| Formula | System | Functional | Remark | Infrared intensity (per cell, field normal to the surface) [km/mol] |
|---|---|---|---|---|
| amorphous SiO2 surface carrying 4.1 × 10¹⁴ OH/cm² | band of the N-C stretch of CH2 bonded to C and N (mixed with the rock of CH3 bonded to C; C-C stretch of CH3 bonded to C; the lower in wavenumber of 2 such; one mode per cell) at the reacting site before the step (O)2Hf(NEtMe)2* + H2O → (O)2Hf(NEtMe)(OH)* + HNEtMe (earlier: Hf(NEtMe)4 binds at O-H and loses NEtMe as HNEtMe, then the grafted group loses NEtMe as HNEtMe to another O-H), 1.5 nm² cell | rev-vdW-DF2 | not checked against measurements; one small patch, and a learned potential made the glass | 22 |